Computed values

AgAuTe₂S₂ (P2/c)
functional: r2SCAN+rVV10
rigidity modulus: 18.6 GPa
Young's modulus (Y): 48.8 GPa
Poisson ratio: 0.31
ρ_calc: 7.09 g/cm^3
bulk modulus of elasticity: 40.7 GPa
universal elastic anisotropy index: 0.97

CdMnInBr5 (C2/c)
functional: r2SCAN+U+rVV10
average Bader charge of Cd: 1.10 e
average Bader charge of Mn: 1.31 e
average Bader charge of In: 0.77 e
average Bader charge of Br: -0.64 e

CuScSe2 (C2/m)
functional: r2SCAN shifted to the HSE06 gap
long-wavelength limit of the optical refractive index n∞: 3.07
optical dielectric constant: 9.41
n(589 nm): 3.76
optical birefringence (λ → ∞): 0.076
optical birefringence at 589 nm: 0.351
photon energy hν at the 1 per micron onset of direct absorption: 1.51 eV

Cs3Sr(AsO4)2 (C2/m)
functional: r²SCAN
total magnetic moment per atom: 0.1 μB per atom